Computed values

We ran HSE06 hybrid DFT on a Ge dopant on a N site (Ge_N) in Hf2N2Se (No. 194) (substituted fraction x = 1/16) and found that its a is 3.676 Å, its lattice parameter c is 13.20 Å, its average bond length at the dopant site (4 nearest neighbors) is 2.509 Å and its ΔV/V (per-atom volumes) is 3.599 %.
When a neutral Ag-site vacancy (V_Ag) in Sr2AgGe2 (No. 12) (vs. pure elements, 30 atoms/cell) is calculated with PET-OMAD-S (machine-learned potential), the defect formation enthalpy ΔHf is 0.96 eV.
When a neutral Cu vacancy in SrRuCuO5 (C2/c) (32-atom cell) is calculated with HSE06 hybrid DFT, the electronic DOS in a window of about ±0.4 eV centered on the Fermi energy is 0.287 states/eV per atom.
We ran rVV10 on a sheet of CuSO4 (P21/m) (2 layers) (remark: not the ground state) and found that its calculated VBM–CBM gap is 0.41 eV.
We ran HSE06 hybrid DFT on Rh2CuAl (No. 225) and found that its calculated VBM–CBM gap is 0.00 eV.
We ran r2SCAN meta-GGA on BaSr2Lu4O9 (R32) and found that its effective mass of electrons is 0.50 m_e.
When a neutral Ga-site vacancy (V_Ga) in Ir2ZnGa (No. 225) (vs. pure elements, 32 atoms/cell) is calculated with HSE06 hybrid DFT (remark: doubtful: it includes the strain energy of another functional's geometry), the defect formation enthalpy ΔHf is 4.28 eV.
We ran rev-vdW-DF2 on a Pb dopant on a Ga site (Pb_Ga) in Mg2Rh5GaB2 (No. 127) (substituted fraction x = 1/4) and found that its electronic DOS in a window of about ±0.4 eV centered on the Fermi energy is 0.274 states/eV per atom.
When the (100) surface plane of HfTaSi (No. 129) (11.3-Å-thick slab) is calculated with r2SCAN meta-GGA, the mean nearest-neighbour distance is 2.698 Å, the slab thickness between the outermost nuclei is 9.631 Å and the min. internuclear distance is 2.668 Å.
We ran revM11 on a Sb dopant on a Te site (Sb_Te) in Y2Se2Te (No. 71) (substituted fraction x = 1/7) and found that its calculated largest gap near EF is 6.069 eV, its calculated gap between the highest occupied and lowest unoccupied levels is 6.069 eV, its total spin magnetic moment of the cell is 1 μ_B and its largest atomic spin magnetic moment is 0.494 μ_B.
When HgSbTeI (No. 8) is calculated with revTPSS (remark: doubtful), the effective mass of electrons is 0.26 m_e.
When a vanadium dopant on a Ti site in TiMoSTe3 (No. 156) (substituted fraction x = 1/4) is calculated with r²SCAN+rVV10 (remark: doubtful: the run may have ended in a false, metastable or unconverged electronic or spin state), the substitution energy E_sub is 1.19 eV.
We ran DFT (PBEsol) on the (100) surface of alpha-YSF (P4/nmm) (20.5 Å film) and found that its electron affinity is 4.18 eV.
When BiSb11Te12 (Pm) (close pair) is calculated with HSE06+D3(BJ) (remark: doubtful: the k-points may have missed a band edge, or a crossing of bands), the calculated gap between the highest occupied and lowest unoccupied levels is 0.056 eV.
We ran Stillinger-Weber (force field) on Hg6Zn3Cd3Se4Te8 (No. 5) and found that its bulk elastic modulus is 49 GPa.
We ran MS1 on ordered Ta0.25Nb0.75Co3 (No. 229) (remark: doubtful: it includes the strain energy of another functional's geometry) and found that its mixing enthalpy with respect to Pm-3m TaCo3 and Pm-3m NbCo3 is 0.381 meV per atom.